{"compound": "MgCu2V2O8", "space_group": "C2/m", "system": "Nb_V, 1-in-4 replacement", "method": "HSE", "remark": "not the ground state", "M_tot per cell [μ_B]": 4, "maximum local spin moment [μ_B]": 0.734}
{"compound": "ZnSnSi2O7", "space_group": "C2/c", "system": "Ga_Zn, 1-in-4 replacement", "method": "GGA-PBEsol", "M_tot per cell [μ_B]": 0.926, "maximum local spin moment [μ_B]": 0.196}
{"compound": "YAlGeO5", "space_group": "Pbam", "system": "Sb_Ge, 1-in-4 replacement", "method": "GGA-PBEsol", "M_tot per cell [μ_B]": 1, "maximum local spin moment [μ_B]": 0.136}
{"compound": "NaCeSe2", "space_group": "R-3m", "system": "neutral V_Ce, 28-site supercell", "method": "GGA-PBEsol", "M_tot per cell [μ_B]": 3, "maximum local spin moment [μ_B]": 0.533}